Calculated properties

When NaInS2 (R-3m) is calculated with HSE06, the calculated min. direct gap is 3.05 eV, the calculated density is 4.00 g/cm3 and the decomposition energy ΔEd (compound minus competing phases) is -58 meV per atom.

When NaLiV2Mo2O12 (P1) is calculated with HSE06, the calculated min. direct gap is 3.44 eV.

When CuPd2O3 (Cccm) is calculated with HSE06, the calculated min. direct gap is 2.29 eV and the calculated band gap including spin-orbit coupling is 2.22 eV.

When CaMnSiS4 (Ama2) is calculated with HSE06, the calculated min. direct gap is 3.61 eV.

We ran HSE06 on Cs2NiTe2 (Cmmm) and found that its calculated min. direct gap is 2.18 eV.

When WBe2C2 (P6_3/mmc) (NSP calculation) is calculated with HSE06, the calculated min. direct gap is 0.37 eV and the calculated density is 9.40 g/cm3.

When MgCdBiSb3 (P1) is calculated with r2SCAN+rVV10, the calculated min. direct gap is 0.98 eV.

When K5CuO2(O2) (Cc) is calculated with r2SCAN+U, the calculated min. direct gap is 1.72 eV.

We ran HSE06 on MgTa2Se4 (Pnnm) and found that its calculated min. direct gap is 1.14 eV.

Measurements on AlF3 (R-3c) find a band gap of 11.0 eV (approximate value). When beta-aluminum fluoride is calculated with HSE06, the calculated min. direct gap is 10.26 eV.

We ran HSE06 on ordered PbZr0.5Ti0.5O3 (P4mm) and found that its calculated min. direct gap is 3.94 eV.

We ran r2SCANh on anti-K2NiF4-type Sr4Sb2O and found that its calculated min. direct gap is 1.90 eV, its calculated band gap including spin-orbit coupling is 1.58 eV, its calculated density is 4.74 g/cm3 and its decomposition energy ΔEd (compound minus competing phases) is -74 meV per atom.

When Ag2SiTe3 (Cc) is calculated with HSE06, the calculated min. direct gap is 1.00 eV.

When KLi2P9 (P1) is calculated with HSE06, the calculated min. direct gap is 2.53 eV, the calculated density is 1.82 g/cm3 and the decomposition energy ΔEd (compound minus competing phases) is 45 meV per atom.

When RbNa2Sc(PO4)2 (P-3m1) is calculated with HSE06, the calculated min. direct gap is 6.33 eV.

When KCaCrO4F (Pna2_1) is calculated with HSE06, the calculated min. direct gap is 4.52 eV.

When antiperovskite rubidium auride oxide is calculated with r2SCAN, the calculated min. direct gap is 0.38 eV.

We ran HSE06 on Tb6BeI12 (R-3) (remark: 4f levels left out) and found that its calculated min. direct gap is 0.95 eV.

We ran HSE06 on ThOBr2 (R3m) and found that its calculated min. direct gap is 4.17 eV.

In experiments on Si (Fd-3m), the smallest direct gap is 3.4 eV (300 K). We ran HSE06 on c-silicon and found that its calculated min. direct gap is 3.31 eV.

We ran HSE06 on Ac2Ge2O7 (Fd-3m) and found that its calculated min. direct gap is 2.96 eV and its calculated band gap including spin-orbit coupling is 2.55 eV.

In the lab, Ga0.6Al0.4As (alloy, F-43m) shows a band gap of 1.92 eV (film, 296 K, band-edge photoluminescence peak energy, composition by AES). We ran HSEsol on ordered Ga0.6Al0.4As (C2) and found that its calculated min. direct gap is 2.02 eV, its calculated band gap including spin-orbit coupling is 1.84 eV, its calculated density is 4.73 g/cm3 and its decomposition energy ΔEd (compound minus competing phases) is 4 meV per atom.

When BeZn8As6 (P2_1) is calculated with r2SCANh, the calculated min. direct gap is 0.80 eV, the calculated density is 5.80 g/cm3 and the decomposition energy ΔEd (compound minus competing phases) is 28 meV per atom.

We ran HSE06 on Si3O6Se (Cm) and found that its calculated min. direct gap is 2.05 eV.

We ran HSE06 on Cs2Hg2Cd4Te7 (P42nm) and found that its calculated min. direct gap is 1.76 eV, its calculated band gap including spin-orbit coupling is 1.54 eV, its calculated density is 5.84 g/cm3 and its decomposition energy ΔEd (compound minus competing phases) is 15 meV per atom.

We ran r2SCAN on Y5Pt4AuSnSb4 (I-4) and found that its calculated min. direct gap is 0.48 eV.

When C12H13BNF (P1) is calculated with r2SCAN+D4, the calculated min. direct gap is 1.60 eV.

When Cs4HgGa12Sb6P4 (I-43m) is calculated with HSE06, the calculated min. direct gap is 1.43 eV.

In experiments on Bi2Se3 (rhombohedral, R-3m), the density is 7.66 g/cm³ (293 K). In experiments on Bi2Se3 (tetradymite, R-3m), the band gap is 0.27 eV (298 K). We ran HSE06+D3 on bismuth selenide (Bi2Se3) (P-3m1) and found that its calculated min. direct gap is 0.76 eV, its calculated density is 7.79 g/cm3 and its decomposition energy ΔEd (compound minus competing phases) is 12 meV per atom.

When Ba3ScBi3 (C2/m) is calculated with r2SCANh, the calculated min. direct gap is 1.55 eV, the calculated density is 5.87 g/cm3 and the decomposition energy ΔEd (compound minus competing phases) is 40 meV per atom.

When LiTaCoIn (F-43m) is calculated with HSE06, the calculated min. direct gap is 1.85 eV.

Experiment gives SiSeS (phase not stated) a density of 2.67 g/cm³ (orthorhombic, shock-synthesised, X-ray density). When SiSeS (Pna2_1) is calculated with HSE06+D3, the calculated min. direct gap is 3.49 eV, the calculated density is 3.10 g/cm3 and the decomposition energy ΔEd (compound minus competing phases) is 19 meV per atom.